DFT results

1. Hf$_{3}$AlN (hafnium aluminum nitride) (space group Cmcm), Ca-for-Hf substitution (14-fold site), 16.7% Ca: HSE12s electronic DOS in a window of about ±0.4 eV centered on the Fermi energy 0.417 states/eV per atom
2. Zr3TiSeTe7 (space group P3m1), I substituting for Te (site 6 of 7), 1 in 21: HSE12s electronic DOS in a window of about ±0.4 eV centered on the Fermi energy 0.293 states/eV per atom
3. V$_{4}$Au$_{2}$CN (space group P$\bar{3}$m1), O-for-C substitution, 1 in 4: r²SCAN+rVV10 electronic DOS in a window of about ±0.4 eV centered on the Fermi energy 0.655 states/eV per atom
4. intermetallic ZrCu$_{2}$Zn (space group Fm$\bar{3}$m), neutral vacant Zr site, 32-atom cell: r²SCAN electronic DOS in a window of about ±0.4 eV centered on the Fermi energy 0.479 states/eV per atom
5. FePdNi (space group P-6m2): r²SCAN+rVV10 electronic DOS in a window of about ±0.4 eV centered on the Fermi energy 0.734 states/eV per atom, spin polarization around the Fermi energy -64.17 %, maximum atom-resolved spin moment 3.185 Bohr magnetons
6. Co$_{3}$Zn$_{2}$Ge$_{2}$ (cobalt zinc germanide) (space group R$\bar{3}$m), Rh-for-Co substitution (11-fold site), 1 in 12: r²SCAN electronic DOS in a window of about ±0.4 eV centered on the Fermi energy 0.621 states/eV per atom
7. Mg8YZn4 (space group C2/m), neutral Mg vacancy (site 2 of 4), 52-atom cell: r²SCAN electronic DOS in a window of about ±0.4 eV centered on the Fermi energy 0.335 states/eV per atom
8. CaRh$_{6}$Ge$_{3}$Sb (space group P$\bar{6}$m2), Sn-for-Ge substitution, 1 in 9: r²SCAN electronic DOS in a window of about ±0.4 eV centered on the Fermi energy 0.385 states/eV per atom
9. Y$_{2}$TeSe (space group P6$_{3}$/mmc), S-for-Se substitution, 1 in 8: HSE06 electronic DOS in a window of about ±0.4 eV centered on the Fermi energy 0.284 states/eV per atom
10. Ca$_{2}$Cu$_{3}$ZnGe$_{4}$ (calcium copper zinc germanide) (space group P$\bar{4}$m2): PBEsol electronic DOS in a window of about ±0.4 eV centered on the Fermi energy 0.320 states/eV per atom
11. Ta$_{17}$VN$_{18}$ (tantalum vanadium nitride) (space group R3m): r²SCAN electronic DOS in a window of about ±0.4 eV centered on the Fermi energy 0.045 states/eV per atom
12. HfNb$_{5}$C$_{4}$ (hafnium niobium carbide) (space group P$\bar{1}$), neutral vacant C site (next to 1 Hf and 5 Nb), 30-atom cell: r²SCAN electronic DOS in a window of about ±0.4 eV centered on the Fermi energy 0.498 states/eV per atom
13. TiTa$_{2}$B$_{4}$ (titanium tantalum boride) (space group Immm): HSE06 electronic DOS in a window of about ±0.4 eV centered on the Fermi energy 0.153 states/eV per atom
14. intermetallic Zr$_{2}$Pt$_{2}$GaAl (space group P$\bar{6}$m2), Si-for-Ga substitution, 1 in 6: r²SCAN electronic DOS in a window of about ±0.4 eV centered on the Fermi energy 0.610 states/eV per atom
15. intermetallic Sc$_{4}$Co$_{3}$Zn (space group P4/mmm): r²SCAN electronic DOS in a window of about ±0.4 eV centered on the Fermi energy 0.507 states/eV per atom, spin polarization around the Fermi energy 16.32 %, maximum atom-resolved spin moment 1.190 Bohr magnetons
16. intermetallic PdNiZn$_{5}$ (space group P4/mmm), Al-for-Zn substitution (14-fold site), 1 in 20: HSE12s electronic DOS in a window of about ±0.4 eV centered on the Fermi energy 0.297 states/eV per atom
17. Ba$_{2}$Mg$_{2}$Au$_{2}$Si$_{3}$Ge (space group C2): OFR2 electronic DOS in a window of about ±0.4 eV centered on the Fermi energy 0.291 states/eV per atom
18. intermetallic Mg$_{2}$LaZn$_{4}$ (space group I4/mmm), neutral La self-interstitial, 28-atom cell: optB86b-vdW electronic DOS in a window of about ±0.4 eV centered on the Fermi energy 0.488 states/eV per atom
19. Ni$_{6}$Zn$_{2}$C (nickel zinc carbide) (space group Fm$\bar{3}$m), neutral vacant Ni site, 36-atom cell: PBEsol electronic DOS in a window of about ±0.4 eV centered on the Fermi energy 0.470 states/eV per atom
20. VRu3Si2 (space group P4/mmm): HSE12s electronic DOS in a window of about ±0.4 eV centered on the Fermi energy 0.208 states/eV per atom, spin polarization around the Fermi energy 40.74 %, maximum atom-resolved spin moment 1.579 Bohr magnetons
21. intermetallic ZrTi$_{2}$Pt$_{9}$ (space group P4/mmm), neutral vacant Pt site (site 4 of 4), 24-atom cell: HSE06 (remark: doubtful: the average over energy may be far from the value at the Fermi level itself, and can even change the other way) electronic DOS in a window of about ±0.4 eV centered on the Fermi energy 0.288 states/eV per atom
22. NbWSnS$_{6}$ (niobium tungsten tin sulfide), P-for-S substitution (next to 2 Nb and 1 W) in a sheet, 1 in 30: r²SCAN+SOC electronic DOS in a window of about ±0.4 eV centered on the Fermi energy 0.275 states/eV per atom
23. YRu$_{2}$Ga$_{2}$C (yttrium ruthenium gallium carbide) (space group P4/mmm), Ag-for-Ru substitution, 1 in 8: HSE06 electronic DOS in a window of about ±0.4 eV centered on the Fermi energy 0.330 states/eV per atom
24. LuPtSi (lutetium platinum silicide) (space group Fdd2): r²SCAN electronic DOS in a window of about ±0.4 eV centered on the Fermi energy 0.512 states/eV per atom
25. V6MoFe (space group Pm-3), neutral V-on-Mo antisite, 32-atom cell: LDA electronic DOS in a window of about ±0.4 eV centered on the Fermi energy 1.159 states/eV per atom
26. Ga8As3Sb5 (space group Pm), neutral Sb vacancy (site 1 of 5), 32-atom cell: GAM (remark: doubtful: a label or description may not fit the structure that was computed) electronic DOS in a window of about ±0.4 eV centered on the Fermi energy 0.233 states/eV per atom
27. Ca$_{2}$Pd$_{6}$Sb (calcium palladium antimonide) (space group C2/m): HSE06 electronic DOS in a window of about ±0.4 eV centered on the Fermi energy 0.366 states/eV per atom
28. intermetallic Zn$_{2}$Ga (space group I4/mmm), Ge-for-Ga substitution, 1 in 9: HISS (remark: doubtful: the cells may differ in a second way, such as a distortion that only some of them made, so their differences needn't come from the stated change) electronic DOS in a window of about ±0.4 eV centered on the Fermi energy 0.209 states/eV per atom
29. intermetallic TiCuAl (space group P$\bar{6}$m2): r²SCAN+rVV10 electronic DOS in a window of about ±0.4 eV centered on the Fermi energy 0.706 states/eV per atom
30. intermetallic Pd$_{5}$CuIn$_{2}$ (space group Pbam), neutral vacant Pd site (site 3 of 3), 32-atom cell: HSEsol electronic DOS in a window of about ±0.4 eV centered on the Fermi energy 0.244 states/eV per atom
31. intermetallic Nb$_{3}$Ru$_{7}$Ir$_{2}$ (space group P$\bar{4}$m2), neutral vacant Ru site (site 4 of 4), 48-atom cell: HSE06 electronic DOS in a window of about ±0.4 eV centered on the Fermi energy 0.775 states/eV per atom
32. intermetallic Ca$_{2}$Pt$_{3}$Sn (space group R$\bar{3}$m), Au-for-Pt substitution, 1 in 12: r²SCAN electronic DOS in a window of about ±0.4 eV centered on the Fermi energy 0.421 states/eV per atom